Calculated properties

TiGeMoS4 in Pbcm / r2SCAN+rVV10 / computed energy gap: 0.3 eV
K3LiGe2Si2 in Pnma / HSE06 / computed energy gap: 1.8 eV